{"compound": "a-InGaZnO4 at a low density of 5.24 g/cm³", "system": "O atom (bonded to 1 Ga and 2 Zn at 1.84 to 2.01 Å), quenched structure 2, no defects", "method": "LAK on r2SCAN geometries", "remark": "such values missed their lab check; a learned potential made the glass", "¹⁷O NMR quadrupolar coupling parameter C_Q [MHz]": 3.54}